Calculated properties

Q: What does DFT (LDA) give for B2 Li4 Pd3 Pt3 (P21)?
A: The DOS near E_F (about ±0.4 eV) is 0.313 states/eV per atom.